Simulation summary

* BaZrAg [P4/nmm]: DFT-PBEsol lowest optical phonon frequency at Γ (imaginary shown as negative) 57.61 cm-1
* In2O3 [P31c]: DFT-r2SCAN lowest optical phonon frequency at Γ (imaginary shown as negative) -68.62 cm-1